reaction Ru(Cp)* → Ru* + (Cp)* on Ru(10-15) by optB88-vdW//rev-vdW-DF2 (remark: the same calculation in rev-vdW-DF2 missed its lab check) → intrinsic activation energy of the surface step, from the adsorbed reactant 1.05 eV
dissociative attachment process e + SnF2(OH) → F + SnF(OH)⁻ in the gas phase by r²SCAN-D4//ωB97X-D3(BJ) (remark: not checked against measurements) → thermochemical threshold Eth(0 K) 2.04 eV
Cl/Al(100) with 18.9 Cl atoms nm⁻² adsorbed on the originally clean surface, 1.27 nm² slab cell by r²SCAN+rVV10 (remark: a rebuilt layer, which a real surface needn't reach) → nbb,broken per simulation cell 56
gaseous SeFCl by PBE0-D3(BJ) → electric dipole moment 1.55 D, HOMO energy level -7.08 eV, calculated HOMO/LUMO gap, ΔEH-L 4.68 eV, zero-point energy (ZPE) 8.0 kJ mol⁻¹, S°(298 K) 289 J/(mol K), harmonic frequency of the strongest IR band 680 cm^-1
tricarbonyl(2,3-dimethylbutadiene)ruthenium adsorbed on hydroxylated monoclinic HfO2(-111), with 2.3 terminal OH and 2.3 bridging OH per nm², coverage 0.76 per nm², intact by ωB97M-V//r²SCAN+rVV10 (remark: not checked against measurements) → Ead (negative values indicate attraction to the surface) -1.11 eV
a-In–Ga–Zn–O with cation ratio In:Ga:Zn = 2:1:3, O atom (bonded to 2 In and 2 Zn at 1.94 to 2.32 Å) (the higher in coupling of 2 such), defect-free, melt-quenched sample 2 by DFT-r2SCAN (remark: such values missed their lab check; a learned potential made the glass) → C_Q (e²qQ/h) of ¹⁷O -1.30 MHz, electric field gradient asymmetry parameter 0.12
H3O⁺-assisted cleavage of the Ge–O bond by HF in water for the GeCl(OH)2-OGeH3 cluster model of GeO2, extra explicit H2O: 3, etchant: 1 mol/L, preassociated, mechanism: associative by r²SCAN-D4/SMD//B3LYP-D4 (remark: this method missed its lab check) → ΔGRC relative to isolated reactants (T = 25 °C) 21.8 kJ mol⁻¹, relative Gibbs energy of TS1 (Ge-F bond forming and H transfer, 25 °C, separated reactants taken as zero) 35.3 kJ mol⁻¹, free energy of intermediate 1 (adduct) at 25 °C with respect to the separated reactants 17.4 kJ mol⁻¹, ΔG of the second intermediate vs. separated reactants (adduct, 25 °C) 1.7 kJ mol⁻¹, ΔG(TS3, Ge–O cleavage) vs. separated reactants at 25 °C 26.0 kJ mol⁻¹, G(product complex) − G(separated reactants) at 25 °C 12.3 kJ mol⁻¹
Au (Fm-3m), free-standing 0.48 nm diameter [110] nanowire, 3 atoms per repeat by DFT-r2SCAN (remark: this method missed its lab check on elements' work functions) → WF 5.43 eV
gaseous CoCp2, name: bis(cyclopentadienyl)cobalt by binary-encounter-Bethe (BEB) theory on Hartree-Fock orbitals with an ωB97M-V threshold (remark: not checked against measurements; its ionization threshold is unsure; Hartree-Fock's electronic state may differ from DFT's; a ground state's spin is unsure) → Maxwell-averaged electron ionisation rate coefficient ⟨σv⟩ at Te = 2 eV 1.5e-15 m³/s, Maxwell-averaged electron ionisation rate coefficient ⟨σv⟩ at Te = 3 eV 7.7e-15 m³/s, Maxwell-averaged electron ionisation rate coefficient ⟨σv⟩ at Te = 5 eV 3.8e-14 m³/s, Maxwell-averaged electron ionisation rate coefficient ⟨σv⟩ at Te = 10 eV 1.7e-13 m³/s
amorphous In-Ga-Zn oxide (In:Ga:Zn = 1:3:2), nearest metal to an H on metal at interstitial H (charge -1) by LAK on r²SCAN geometries (remark: such values missed their lab check, which had only other elements; a learned potential made the glass; some sites include a lasting rearrangement of the glass; most sites probably have a lower form) → mean absolute nuclear quadrupole coupling constant C_Q of indium-115 across 4 sites where that atom is indium 257 MHz, min. absolute ¹¹⁵In QCC (C_Q, 4 In sites) 79 MHz, maximum magnitude of the ¹¹⁵In quadrupolar coupling constant C_Q over 4 In sites 377 MHz, standard deviation (1σ) of the magnitude of the ¹¹⁵In quadrupolar coupling constant C_Q over 4 In sites 129 MHz
gaseous [La(iBu)3]2 by PBE0-D3(BJ) → electric dipole moment 0.59 D, HOMO energy level -5.07 eV, calculated HOMO/LUMO gap, ΔEH-L 4.70 eV, zero-point energy (ZPE) 1885.0 kJ mol⁻¹, S°(298 K) 998 J/(mol K), harmonic frequency of the strongest IR band 3021 cm^-1
AlF(ads) on CoAl(110), mixed Al–Co termination, slab cell with a surface area of 0.91 nm² by optB88-vdW//rev-vdW-DF2 (remark: not checked against measurements; the surface itself rearranges) → average adsorption energy per adsorbate at a coverage of 15.4 nm⁻² (negative if bound) -1.89 eV
amorphous In-Ga-Zn oxide (In:Ga:Zn = 3:1:2), O atom (bonded to 2 In and 2 Zn; 2.84 Å from the defect) at an O vacancy holding one H (charge +1; as H on metal; the missing O was bonded to 3 In and 1 Zn; nearest metals Zn at 1.7 Å, In at 2.2 Å, In at 2.5 Å, In at 2.6 Å and In at 3.4 Å) by LAK on r²SCAN geometries (remark: such values missed their lab check; a learned potential made the glass; includes a lasting rearrangement of the glass; the sign means little, as η is near 1) → C_Q (e²qQ/h) of ¹⁷O -1.35 MHz
face-centred cubic Rh(111) contact with a 7-atomic-layer rocksalt-structure TaN(111) interlayer, Ta-terminated, stack listed bottom to top, 4:3:4 surface unit cells, maximum strain 0.1%, twist between close-packed rows of successive crystals 30° then 30°, leads aligned by r²SCAN + Landauer transport (remark: this method missed its lab check on sharp joins of pure metals; an idealized interface; it has moments that may be an artifact) → resistance-area product 1.26 fΩ m², mean electron reflectance 73.5 %, area-normalized Landauer conductance 0.5852 ×10¹⁵ S/m²
bare WC(0001), ending in W, reaction Hf(NMe2)4 → Hf(NMe2)3* + NMe2* (Hf(NMe2)4 = tetrakis(dimethylamido)hafnium), 0.88 nm² slab cell, gas phase at 10 Pa by transition-state theory on rev-vdW-DF2//r²SCAN+rVV10 (remark: this method missed its lab check on sticking probabilities; crowded by its periodic images; with estimated vibrations) → log10 of the rate constant from the adsorbed state in s⁻¹ at 250 °C 4.6
amorphous InGaZnO4, one H2 molecule, at one cell's bottleneck, centred 1.51 Å from the nearest atom of the undisturbed glass, closest contact H to O 1.86 Å, at the transition state by r²SCAN+rVV10 (remark: a learned potential made the glass; bonds of the glass change; for the intact gas, which may also react with the glass; the gas reacts beyond the saddle) → total Bader charge of the molecule -0.02 e, length of the intramolecular bond (r_intra) 0.768 Å, maximum atomic displacement of the glass 0.87 Å, ΔE_strain of the amorphous host 0.90 eV
one Au atom on free-standing monolayer 1T-HfSe2 with one Se vacancy in the upper face by rev-vdW-DF2 on r²SCAN+rVV10 geometries (remark: the same calculation in r2SCAN+rVV10 missed its lab check) → maximum binding energy over all sites, relative to the free atom (positive = bound) 4.31 eV, saddle-point energy for permeation relative to the free atom -0.87 eV, energy of the most strongly bound site measured from the adatom state on the pristine sheet -2.87 eV, saddle-point energy for permeation through the sheet, relative to an adatom on the pristine sheet 0.58 eV
Mn on Hf's site in free-standing monolayer 1T-HfS2 by DFT-HSE06 (remark: such sites, shapes and spins missed their lab check) → total spin magnetization for charge state 0 3 μB, dNN(Mn–S), q = 0 2.41 Å, QB(Mn) at q = 0 1.38 e, total spin magnetization for charge state -1 4 μB, dNN(Mn–S), q = -1 2.42 Å, QB(Mn) at q = -1 1.37 e
gaseous AlCl2(NMe2), name: dichloro(dimethylamido)aluminium by ωB97M-V//ωB97X-D3(BJ) → N 2p character of the orbital vacated on vertical ionization 70 %, H 1s character of the orbital vacated on vertical ionization 18 %, C 2p character of the orbital vacated on vertical ionization 4 %, root-mean-square radius of the orbital emptied on vertical ionisation 1.5 Å
wurtzite BeO, W in an interstitial position (W_i) by DD-RSH-CAM (remark: this charge state isn't settled) → minimum W–Be interatomic distance in charge state 0 2.09 Å, minimum W–Be interatomic distance in charge state -2 2.07 Å, minimum W–Be interatomic distance in charge state -4 1.98 Å
Al/Ni-terminated NiAl(110) with adsorbed CH3C(C)NCHCHN by rev-vdW-DF2 → net charge of the adsorbed species by Bader analysis -2.56 e, adsorption-induced work function change at a coverage of one adsorbate per 0.94 nm² -0.90 eV, upper end of the adsorbate's harmonic vibrational spectrum 3051 cm^-1
SiH2Cl2 on an a-Si3N4 slab with 4.3 NH2 and 4.3 NH per nm², undissociated, 0.86 molecules/nm² by HSE06-D3//r²SCAN+rVV10 (remark: not checked against measurements; one small patch, and a learned potential made the glass; the surface is metastable, as it has a lower form) → Ead (negative values indicate attraction to the surface) -1.11 eV
rutile-type TiO2 with 1 substitutional Zn on the Ti sublattice and 1 vacancy on the O sublattice per 8-formula-unit cell, lowest in energy of the arrangements tried, relaxed to σij = 0, Cm space group, indexed on the ideal rutile cell with a ≤ b by DFT-PBEsol (remark: not checked against measurements; the cell is polar, so this may be a frozen ferroelectric's response; undoped rutile TiO2 comes out much too soft; includes local shifts around the defects) → polarization estimated from nominal ionic charges 18.0 μC cm⁻²
gaseous hexachlorodisilane (Si2Cl6), Cl atom (bonded to Si; one of 6 alike), free molecule by PBEsol ΔSCF on r²SCAN+rVV10 geometries → vacuum-referenced Cl 2p3/2 core-level binding energy calibrated against one experimental peak 206.42 eV, Cl 2p3/2 binding energy shift relative to Cl bonded to H in gas-phase HCl -0.97 eV
surface-fluorinated rutile-type SnO2(110) with an areal F density of 9.3 nm⁻², reaction Sn* + 4 F* + Hacac(g) → Sn vacancy + SnF3(acac)(g) + HF(g) at a top Sn atom (originally bonded to 5 O and 1 F), 1.29 nm² slab cell by ωB97M-V//r²SCAN+rVV10 (remark: r2SCAN+rVV10 missed its lab check on which materials etch; sensitive to the slab's thickness) → ΔE_rxn per atom removed (overall reaction) 5.47 eV
Si-terminated HfSi(210) slab with CHNH adsorbed (bulk axes b < c < a) by RPBE//rev-vdW-DF2 (remark: the same calculation in rev-vdW-DF2 missed its lab check) → E_form (ref. CH4(g), NH3(g), H2(g)) 1.80 eV
Cu adatom on Al-terminated D513 Cu2Al3(0001), bulk-truncated surface by RPBE (remark: not checked against measurements; another, rearranged cut of this plane is lower; this ideal face wouldn't be stable in equilibrium) → effective formation energy at 300 °C relative to the stoichiometric bulk crystal 0.05 eV
gas-phase ligand exchange Ru(Me-amd)2(CO)2 + Al(CH3)3 → Ru(Me-amd)(CH3)(CO)2 + Al(Me-amd)(CH3)2, Me-amd: N,N'-dimethylacetamidinate by ωB97X-V → length of the newly formed Ru–C bond in the first product 2.06 Å, Mayer bond order between the newly bonded Ru and C atoms in the first product 1.10, first product's Hirshfeld charge on ruthenium 0.40 e
intermediate in the aqueous cleavage of the Al-N bond of [Al(OH)3-NH2]⁻ (a cluster model of AlN in an alkali) by H3PO4, 3 further explicit waters, etchant at 1 mol/L, a path on which the metal first binds the new group; at this point: with the bond whole and a new group other than water on the metal by B3LYP-D4/C-PCM → length of the Al–N bond to the leaving group 2.040 Å
rhenium–lead neutral-atom pair in isolation, lowest unrestricted SCF solution located by scalar-relativistic r²SCAN → expectation value of S² at a separation of 0.45 Å 1.77, expectation value of S² at a separation of 0.5 Å 0.75, expectation value of S² at a separation of 0.6 Å 0.75, expectation value of S² at a separation of 0.7 Å 0.75, expectation value of S² at a separation of 0.8 Å 0.76, expectation value of S² at a separation of 0.9 Å 0.76
monoclinic (P21/c) ZrO2 where Ga occupies 3.12% of the cation sites and F occupies 1.56% of the anion sites, relaxed lattice parameters and positions (zero stress), one Zr31GaO63F SQS, no configurational averaging by DFT-HSE06 (remark: not checked against measurements) → one third of the trace of the optical dielectric tensor 4.47
O atom loss from gaseous SO2Cl to form SOCl by B2GP-PLYP-D3(BJ)//ωB97X-D3(BJ) (remark: not checked against measurements) → BDE(0 K) 3.55 eV